Calculated properties

the first transition state for Si-Ge bond cleavage by HF with H3O⁺ in the SiGe cluster model SiH(OH)2-GeH3 in water (3 further explicit waters, etchant at 1 mol/L, its parts already together, associative path; at this point: Si-F forms and H transfer) was studied in B3LYP-D4/C-PCM, where its Si-Ge bond distance (bond to the leaving group) equals 2.393 Å, its modulus of the imaginary frequency ωi equals 150 cm^-1, its length of the forming Si–F bond equals 2.045 Å and its angle θ between the incipient bond and the bond to the leaving group (LG) equals 81 deg. Within RPBE on r2SCAN geometries, Zn on W's site in W2C (P-31m) (rich limits set by the pure elements or spontaneous vacancies, ignoring other compounds) (remark: not checked against measurements) is found to have a heat of solution of bulk zinc at the W-rich limit of 1.25 eV and a heat of solution of bulk zinc at the C-rich limit of 1.20 eV. the gas-phase reaction IrBr3 → IrBr2 + Br was studied in CCSD(T)//PBE0-D3(BJ) (remark: not checked against measurements; a ground state's spin is unsure; spin-orbit coupling is treated only roughly; the program warned about an electronic state), where its bond-breaking enthalpy at 298 K equals 196.1 kJ mol⁻¹. Within PBE0-D3(BJ)//ωB97X-D3(BJ), the gas-phase dissociative electron attachment e⁻ + LaCl2(NHtBu) → LaCl2 + NHtBu⁻ (remark: not checked against measurements) is found to have a 0 K thermochemical threshold energy of 3.27 eV.